Simulation summary

Compound, Symmetry, System, Functional, Remark, E_vac − E_CBM [eV]
trigonal BaFeO6I(11-20) surface, "P312, #149", 5.2 Å film, DFT (PBEsol), not the ground state; doubtful, 4.72